r2SCAN on r2SCAN+rVV10 geometries gives a C atom (in C2H8NSi; bonded to 3 H and C) of the adsorbed product of the step O-SiH2(NEt2)* → O-SiH2(NHEt)* + CH2=CH2 (earlier: SiH2(NEt2)2 binds at O-H and loses NEt2 as HNEt2) on silanol-terminated SiO2 (α-cristobalite, (101) face) with 4.9 single ≡Si–OH sites per nm² (at a coverage of 0.61/nm²) (remark: the product may have lower forms) a Q_Bader of C (ground state) of 0.06 e, a q_Bader(C) with the core hole (hole charge included) of -1.08 e and an increase in the adsorbate's Bader electron population with the core hole (an overestimate of the charge transfer) of 0.06.